First-principles data

At the DFT (LDA) level, orthorhombic AgSbSe (Pnma) shows a calculated band gap of 0.0 eV.
According to PBEsol+DMFT, orthorhombic CoNi2Cu4 (Immm) has a calculated band gap of 0.0 eV.
At the DFT-PBEsol level, the (001) surface of Zn2SiF8 (C2/m) (8.5 Å film) shows a calculated band gap of 4.6 eV.
At the HSE06+D3 level, monoclinic Sb6S3Se2Te4 (Cm) shows a calculated band gap of 0.5 eV.
According to r2SCAN+rVV10, monoclinic BiSbAs2Se2 (C2/m) has a calculated band gap of 0.0 eV.
At the BEEF-vdW level, orthorhombic ordered SnCd3Te0.5S0.5Se3 (Amm2) shows a calculated band gap of 0.0 eV.
At the HSE12s level, TiIrCoSi (F-43m) (remark: not the ground state) shows a calculated band gap of 1.2 eV.
At the HISS level, Pb2Sn2S3Se (R-3m) shows a calculated band gap of 0.4 eV.